trigonal magnesium indium aluminum sulfide MgInAlS4 in No. 156, temperature: 300
functional: r2SCAN+rVV10
c-axis phonon thermal conductivity κph at T = 300 K (Boltzmann transport equation, r²SCAN meta-GGA): 1.41 W/m·K

monoclinic AgIn2AsTe2 in No. 9, temperature: 300
functional: r2SCAN+rVV10
c-axis phonon thermal conductivity κph at T = 300 K (Boltzmann transport equation, r²SCAN meta-GGA): 2.10 W/m·K